Simulation summary

At the PBEsol level, CsKLi2Cd2O4 [Cm] shows a formation energy from the elements of -1.36 eV atom⁻¹. At the PBEsol level, a CaPdIn2(001) slab [Cmcm] (3.9 Å film) shows a surface energy γ of 1.17 J/m². According to r2SCAN+SOC, a Pd5Au4Ag2(100) slab [P-1] (14.3 Å film) has a vacuum work function of 5.01 eV. According to r2SCAN+rVV10, Ag replacing Ge in chalcopyrite ZnGeAs2 (1 in 8) has an energy of substitution of 2.07 eV. According to r²SCAN, a V2WMo2(0001) slab [R-3m] (13.3 Å film) has an average DOS within approximately ±0.2 eV of the Fermi level of 0.690 states/eV per atom. At the PBEsol level, the (010) surface of Ti3Cu2Al4 [C2/m] (4.2 Å film) shows a surface energy γ of 1.78 J/m². According to BLYP, the (11-20) surface of InGa4PSb4 [R3m] (8.6 Å film) has an ionization potential of 4.27 eV. According to r2SCAN+rVV10, a neutral C interstitial defect in VCr3 [Cmcm] (32-atom cell) has an average DOS within approximately ±0.4 eV of the Fermi level of 0.584 states/eV per atom. At the MS0 level, a neutral Ni vacancy in MoPtNi4 [F-43m] (24-atom cell) shows an average DOS within approximately ±0.4 eV of the Fermi level of 0.909 states/eV per atom. According to LDA, Zn3Hg5Se4Te4 [Cm] (remark: doubtful: it includes the strain energy of another functional's geometry) has a formation energy from the elements of -0.26 eV atom⁻¹. According to HSE03, Ti2GaN [P63/mmc] has an average DOS within approximately ±0.4 eV of the Fermi level of 0.341 states/eV per atom. According to r²SCAN, the (100) surface of La3Co2Si2N3 [I4/mmm] (3.8 Å film) (remark: doubtful) has an average DOS within approximately ±0.2 eV of the Fermi level of 0.459 states/eV per atom. According to PBEsol, a slab model of the (10-10) surface of MgCd2S3 (about 10 Å thick ({211} on the underlying cubic axes)) has a lattice parameter a of 3.775 Å, a lattice constant b of 9.241 Å, an average nearest-neighbor distance of 2.488 Å and a thickness t measured between outermost atomic centres of 8.503 Å. At the r²SCAN level, Cs3RbC4O4 [Amm2] shows a formation energy from the elements of -0.97 eV atom⁻¹. At the PBEsol level, a (110) film of RuPtP (about 8 Å thick, with Ni for the outermost Pt) shows an average DOS within approximately ±0.2 eV of the Fermi level of 0.611 states/eV per atom. According to HSE06, a neutral Cu vacancy in Y2CuGeBi [P6_3/mmc] (30-atom cell) has an average DOS within approximately ±0.4 eV of the Fermi level of 0.142 states/eV per atom. At the HSE06 level, Pt replacing Zr (4-fold site) in Zr3GeO8 [I-42m] (1 in 12) shows a calculated largest Eg near the Fermi energy of 3.832 eV and a calculated energy gap between occupied and unoccupied states of 3.832 eV. At the r2SCANh level, a neutral Sn antisite on the Pb site in PbSnTe2 [R3m] (28-atom cell) shows a calculated largest Eg near the Fermi energy of 0.903 eV and a calculated energy gap between occupied and unoccupied states of 0.903 eV. At the HSE06 level, Zn substituting for Au (next to 6 Ag and 6 Au) in Au7Ag2 [P-31m] (1 in 21) (remark: doubtful) shows an average DOS within approximately ±0.4 eV of the Fermi level of 0.253 states/eV per atom. According to HSE06, Te replacing Se (site 2 of 5) in Cd4Zn4S3Se5 [P3m1] (1 in 15) has a calculated largest Eg near the Fermi energy of 1.510 eV and a calculated energy gap between occupied and unoccupied states of 1.510 eV. At the HSE06 level, a NiCu8(001) slab [I4/mmm] (5.3 Å film) shows a calculated energy band gap of 0.00 eV. At the r²SCAN level, a neutral Nb vacancy in Nb2Pd9Sb [P4/mmm] (24-atom cell, from the pure elements) shows a formation energy E_f of 1.39 eV. According to PBEsol, a neutral Ga antisite on the Ag site in SrAg2GaSn [I4mm] (25-atom cell) has an average DOS within approximately ±0.4 eV of the Fermi level of 0.387 states/eV per atom. According to HSE06, AgLiCdSiSe3S [P1] has a calculated energy band gap of 2.22 eV.